First-principles data

formula  case  method  remark  lower-bound log₁₀ uptake-rate ratio, oxidised Ru/SiOCH, at 150 °C  lower-bound log₁₀ uptake-rate ratio, oxidised Ru/SiOCH, at 350 °C  log10 of the oxidized-Ru/SiOCH uptake rate ratio, upper limit, at 150 °C  log10 of the oxidized-Ru/SiOCH uptake rate ratio, upper limit, at 350 °C
disordered RuO2 layer on Ru(0001), with 3.8 OH per nm² (a model of ruthenium's native oxide) versus methylated amorphous SiO2 (a model of SiOCH), with 2.8 Si-CH3 and 1.4 OH per nm²  initial uptake of bis(ethylcyclopentadienyl)ruthenium with no inhibitor, precursor at 10 Pa  transition-state theory on r²SCAN+rVV10 (no better than guessing on published processes)  this method missed its lab check on sticking probabilities; first steps on ideal surfaces, not a film's selectivity; one patch of a glass that a learned potential made; the limits are for a further step that takes 1 s or no time; the slab may have a lower form; this approach missed its lab check on selectivity; uptake on SiOCH may be too high; uptake on oxidised Ru is rough  18.7  12.0  22.7  14.4